Q: What does r²SCAN+U give for monoclinic Ba2 Co1 O4 (space group P2₁/c, #14)?
A: The ratio of bulk to shear moduli (K/G) is 2.06, the longitudinal sound velocity is 4.38 km/s, the shear wave velocity is 2.37 km/s, the average acoustic velocity is 2.65 km/s, the Debye temperature TD is 307 K and the κL,min is 0.77 W m-1 K-1.

Task: estimate the DFT (r2SCAN) result for tetragonal Ag1 Fe1 Sn4 (space group I4/mcm, #140) (remark: metallic, and in good metals electrons carry most of the heat).
Answer: ratio of bulk to shear moduli (K/G) 2.52, longitudinal sound velocity 3.44 km/s, shear wave velocity 1.75 km/s, average acoustic velocity 1.97 km/s, Debye temperature TD 210 K and κL,min 0.50 W m-1 K-1

Task: estimate the r²SCAN+U result for NiB2O4 (space group C2/c).
Answer: ratio of bulk to shear moduli (K/G) 1.69, longitudinal sound velocity 9.20 km/s, shear wave velocity 5.29 km/s, average acoustic velocity 5.88 km/s, Debye temperature TD 887 K and κL,min 2.8 W m-1 K-1

Task: estimate the DFT (r2SCAN) result for tetragonal Au2 Bi1 Sc2 (space group P4/mbm, #127) (remark: metallic, and in good metals electrons carry most of the heat).
Answer: ratio of bulk to shear moduli (K/G) 4.68, longitudinal sound velocity 3.36 km/s, shear wave velocity 1.37 km/s, average acoustic velocity 1.55 km/s, Debye temperature TD 166 K and κL,min 0.44 W m-1 K-1

Q: What does DFT (r2SCAN) give for Ca2YPt (space group Amm2) (remark: metallic, and in good metals electrons carry most of the heat)?
A: The ratio of bulk to shear moduli (K/G) is 1.91, the longitudinal sound velocity is 3.62 km/s, the shear wave velocity is 2.01 km/s, the average acoustic velocity is 2.24 km/s, the Debye temperature TD is 209 K and the κL,min is 0.42 W m-1 K-1.

Q: What does DFT (r2SCAN) give for orthorhombic Rh1 Sn4 Sr1 (space group Cmcm, #63) (remark: metallic, and in good metals electrons carry most of the heat)?
A: The ratio of bulk to shear moduli (K/G) is 3.18, the longitudinal sound velocity is 3.55 km/s, the shear wave velocity is 1.67 km/s, the average acoustic velocity is 1.88 km/s, the Debye temperature TD is 192 K and the κL,min is 0.45 W m-1 K-1.

Q: What does DFT (r2SCAN) give for orthorhombic F7 I1 Pb4 (space group Cmcm, #63)?
A: The ratio of bulk to shear moduli (K/G) is 2.54, the longitudinal sound velocity is 2.87 km/s, the shear wave velocity is 1.46 km/s, the average acoustic velocity is 1.64 km/s, the Debye temperature TD is 182 K and the κL,min is 0.45 W m-1 K-1.

Task: estimate the r²SCAN+U result for monoclinic Ag1 Cr1 Cu1 F6 (space group C2/c, #15).
Answer: ratio of bulk to shear moduli (K/G) 3.06, longitudinal sound velocity 4.00 km/s, shear wave velocity 1.91 km/s, average acoustic velocity 2.15 km/s, Debye temperature TD 267 K and κL,min 0.76 W m-1 K-1

Q: What does r²SCAN+rVV10 give for monoclinic C₂H₆O₆P₂Pu (space group P2₁/c, #14)?
A: The ratio of bulk to shear moduli (K/G) is 2.03, the longitudinal sound velocity is 3.02 km/s, the shear wave velocity is 1.64 km/s, the average acoustic velocity is 1.83 km/s, the Debye temperature TD is 242 K and the κL,min is 0.69 W m-1 K-1.

Task: estimate the DFT (r2SCAN) result for CrRh6Zn5 (space group Cmmm) (remark: metallic, and in good metals electrons carry most of the heat).
Answer: ratio of bulk to shear moduli (K/G) 2.35, longitudinal sound velocity 5.47 km/s, shear wave velocity 2.85 km/s, average acoustic velocity 3.19 km/s, Debye temperature TD 401 K and κL,min 1.1 W m-1 K-1

Q: What does DFT (r2SCAN) give for monoclinic Ac1 C2 Li1 O6 (space group C2/c, #15)?
A: The ratio of bulk to shear moduli (K/G) is 2.58, the longitudinal sound velocity is 5.32 km/s, the shear wave velocity is 2.69 km/s, the average acoustic velocity is 3.02 km/s, the Debye temperature TD is 392 K and the κL,min is 1.1 W m-1 K-1.

Task: estimate the DFT (r2SCAN) result for tetragonal Ir1 La1 P2 Pt1 (space group P4/nmm, #129) (remark: metallic, and in good metals electrons carry most of the heat).
Answer: ratio of bulk to shear moduli (K/G) 2.50, longitudinal sound velocity 4.81 km/s, shear wave velocity 2.46 km/s, average acoustic velocity 2.76 km/s, Debye temperature TD 316 K and κL,min 0.80 W m-1 K-1

Q: What does DFT (r2SCAN) give for rhombohedral P1 S3 Sc8 Te3 (space group R3̄m, #166) (remark: metallic, and in good metals electrons carry most of the heat)?
A: The ratio of bulk to shear moduli (K/G) is 1.58, the longitudinal sound velocity is 5.64 km/s, the shear wave velocity is 3.30 km/s, the average acoustic velocity is 3.66 km/s, the Debye temperature TD is 389 K and the κL,min is 0.87 W m-1 K-1.

Q: What does DFT (r2SCAN) give for BaSr6Mg2 (space group C2/m) (remark: metallic, and in good metals electrons carry most of the heat)?
A: The ratio of bulk to shear moduli (K/G) is 1.65, the longitudinal sound velocity is 3.00 km/s, the shear wave velocity is 1.74 km/s, the average acoustic velocity is 1.93 km/s, the Debye temperature TD is 157 K and the κL,min is 0.27 W m-1 K-1.

Task: estimate the DFT (r2SCAN) result for rhombohedral Cu1 S3 Se4 Y8 (space group R3̄m, #166) (remark: metallic, and in good metals electrons carry most of the heat).
Answer: ratio of bulk to shear moduli (K/G) 1.84, longitudinal sound velocity 5.08 km/s, shear wave velocity 2.85 km/s, average acoustic velocity 3.18 km/s, Debye temperature TD 333 K and κL,min 0.74 W m-1 K-1

Task: estimate the DFT (r2SCAN) result for BaCa4Ag5 (space group P4/mmm) (remark: metallic, and in good metals electrons carry most of the heat).
Answer: ratio of bulk to shear moduli (K/G) 2.34, longitudinal sound velocity 3.32 km/s, shear wave velocity 1.73 km/s, average acoustic velocity 1.94 km/s, Debye temperature TD 193 K and κL,min 0.42 W m-1 K-1